DFT results

GGA-PBEsol gives Gd1 Ru2 [Fd-3m] (remark: not the ground state) a density of 11.46 g/cm³, a mean distance to the nearest neighbour of 2.793 Å, a lattice constant a of 7.469 Å and a mean distance from the Ru site to its 6 nearest neighbours of 2.641 Å.
GGA-PBEsol gives V3WO8 [P2/m] a net magnetic moment of 0.3 μB per atom.